Q: What does DFT (PBEsol) give for PdPt<sub>2</sub> (space group P-3m1)?
A: The mean Fermi speed is 3.546 10⁵ m/s, the ħω_p (directional average) is 7.848 eV, the basal-plane Drude plasma energy ħω_p is 7.955 eV, the unscreened plasma frequency along c is 7.631 eV, the orientationally averaged ρλ figure of merit is 4.011 10⁻¹⁶ Ω m² and the resistivity–mean free path product in the basal plane is 3.993 10⁻¹⁶ Ω m².